Calculated properties

amorphous Al2O3 with 7.2 OH per nm², C atom (bonded to N and 2 C; one of 2 alike) of intact adsorbed benzotriazole, coverage 0.90 per nm²
functional: r²SCAN ΔSCF on r²SCAN+rVV10 geometries
remark: not checked against measurements; one small patch, and a learned potential made the glass; the surface is metastable, as it has a lower form
core-level C 1s binding-energy shift (relative to C bonded to N and 2 C in gaseous benzotriazole, a mean over 2 such atoms): -0.15 eV
initial-state part of the C 1s shift (relative to C bonded to N and 2 C in gaseous benzotriazole, a mean over 2 such atoms): 0.76 eV
final-state (screening) part of the C 1s shift (relative to C bonded to N and 2 C in gaseous benzotriazole, a mean over 2 such atoms): -0.91 eV

SiH3CH3* → SiH2CH3* + H* on the Si-terminated CoSi2(111) surface with 6.3 CH2CHCH2/nm² preadsorbed, periodic surface cell of 1.12 square nanometres
functional: rev-vdW-DF2
remark: this method missed its lab check on clean surfaces' barriers; the surface itself rearranges; the layer rearranges into a higher form than its reference, and a lower one may exist; the search may have missed a lower arrangement of the layer; no saddle was found on the path
height of the proposed path's energy maximum above the individually adsorbed products: 1.53 eV

reaction Ir(cod)(Cp)* → Ir(Cp)* + cod* on Ir(111) precovered with 1.2 (Cp) per nm², 1.61 nm² cell, cod: 1,5-cyclooctadiene
functional: r²SCAN+rVV10//rev-vdW-DF2
remark: the same calculation in rev-vdW-DF2 missed its lab check on clean surfaces' barriers; a stray imaginary mode, so a lower structure may lie near; DFT didn't follow the whole path
barrier height from the adsorbed reactant to the transition state: 2.12 eV
apparent activation barrier, referenced to the gas-phase reactant: 0.79 eV

gas-phase dissociative electron attachment e⁻ + AlMe2(OPh) → AlMe(OPh)⁻ + CH3
functional: CCSD(T)//ωB97X-D3(BJ)
remark: not checked against measurements
thermodynamic threshold (T = 0 K): 2.03 eV

NH3-facilitated splitting of the Si–N linkage of Si(NH2)F2-N(SiH3)2 (a molecular model of silicon nitride) by water in aqueous media, 3 additional explicit water molecules, 1 M etchant, associative mechanism
functional: ωB97M-V/SMD//B3LYP-D4
remark: this method missed its lab check; in ωB97M-V/SMD it lies below a neighboring minimum, so is no barrier from that side
ΔG(TS2, 2 H transfers) vs. separated reactants at 25 °C: 21.9 kJ/mol
free energy ΔG at 25 °C of transition state 5 (transfer of hydrogen) relative to the free reactants: -21.7 kJ/mol

AlAs (space group F-43m) doped with Si to 1.4×10²¹ cm⁻³ (6.25% substitution of As), periodically doped with neutral impurities, r2SCAN cell parameters from before doping, excluding SOC
functional: TASK on r²SCAN geometries
remark: not checked against measurements
impurity potential seen by holes 0.18 eV from EV at a crystal momentum transfer of 0.78 Å⁻¹ (rms matrix element × V_cell): 130 eV Å³

amorphous In-Zn mixed oxide with a molar In-to-Zn ratio of 5:1, O atom (bonded to 4 In at 2.10 to 2.22 Å), pristine, quenched model 4
functional: r²SCAN with semicore states
remark: such values missed their lab check; a learned potential made the glass; the sign means little, as η is near 1
C_Q(¹⁷O): 1.68 MHz

CHCHCCHCHCHCO* → CHCHCCHCHCHC* + O* on Rh(100)
functional: r²SCAN+rVV10//rev-vdW-DF2
remark: the same calculation in rev-vdW-DF2 missed its lab check
barrier height from the adsorbed reactant to the transition state: 1.61 eV

GaN, (S_{N}–Fe_{Ga}) defect complex, charge +1, spin 5/2, about C3v symmetry, nucleus: Fe with 3 N at 1.93 Å and 1 S at 2.29 Å, part of the defect and with the most spin
functional: DD-PBE0 on HSE06 geometries
Voronoi spin population of the atom: 4.001 electrons

Si(OSiH3)2(OH)-OH + 2 HF reaction (aqueous, Si-O cleavage, SiO2 cluster model), reactants plus 3 explicit H2O, preformed etchant complex conc. 1 M, associative mechanism
functional: LC-ωPBE-D3(BJ)/SMD//B3LYP-D4
remark: this method missed its lab check; the change with temperature is unreliable
log10 of the Eyring rate constant per bond (s⁻¹) at 80 °C and 1 M preassociated etchant: 1.3

beryllium and silicon co-doped GaN, rocksalt phase, at 8.33% and 8.33% of the cation sites, respectively, stress-free, Ga40Be4Si4N48 SQS supercell, one configuration
functional: r²SCAN+rVV10
effective coordination of N atoms: 5.2
mean bond length around N: 2.034 Å

Ni in Fm-3m, Mo migration by the vacancy mechanism, path: the lowest for long-range travel, on Ni's site, paired with a vacancy of Ni
functional: DFT-PBEsol
activation barrier for hopping: 1.11 eV

Mo in Im-3m, cleavage through a sheet of Se on Mo sites in the (100) plane, 2.52 Se per nm² or 1 per 4 primitive cells of the plane, neutral cell, cut between atomic planes 1.58 Å apart
functional: RPBE on rescaled r²SCAN geometries
remark: not checked against measurements; may be of another magnetic state
change in the work of rigid separation from the pure host value, per selenium atom: -3.04 eV
σ_max of the rigid traction–separation curve (estimated at the r²SCAN peak position): 31.3 GPa
relative change in peak traction compared with the pure crystal, estimated at the r2SCAN peak opening: -15.9 %

bare Ge(111)-(2×2) surface with adatoms, reaction Si2Cl6(g) → SiCl3* + SiCl3* (dissociative adsorption; SiCl3 goes to the Ge rest atom and SiCl3 to the Ge adatom) at an adatom and the nearest rest atom (bare Ge and bare Ge), 1.66 nm² simulation cell
functional: RPBE//r²SCAN+rVV10
remark: not checked against measurements
pre-reaction adsorption energy, negative when bound: 0.28 eV
E(product) − E(separated reactants): -0.46 eV

α-cristobalite SiO2(101) with 4.9 single silanols per nm², then modified (added HF: 1.2 per nm²), recoil ejection of H2O from the surface, kick along the outward normal to the group H2O as a whole, which has no covalent bonds to the surface and whose H lies 0.12 Å below the highest atom, 1.63 nm² cell at 0 K, one trajectory after a recoil of 0.8522 eV
functional: r²SCAN molecular dynamics
remark: may be off, as the trajectory didn't conserve energy well
perpendicular kinetic energy E⊥ of H2O at 17.8 fs: 0.73 eV
perpendicular kinetic energy E⊥ of H2O at 37.3 fs: 0.53 eV
perpendicular kinetic energy E⊥ of H2O at 59.8 fs: 0.36 eV
perpendicular kinetic energy E⊥ of H2O at 88.3 fs: 0.24 eV

Mg at the coherent Cu(111)–2 ML h-BN interface, solute coverage 1 atom per 0.66 nm², 1:1 coincidence cell, 0° rotation, BN strained 0.7% and 0.7%
functional: RPBE+D4
remark: the same calculation in r2SCAN missed its lab check; an idealized interface, with no sites tried inside the BN; its dispersion energy is unsure; its electronic state is unsure
Δ(2γ_int) per solute atom in the Rice-Wang model, solute on the Cu fracture surface (negative = embrittling): -0.23 eV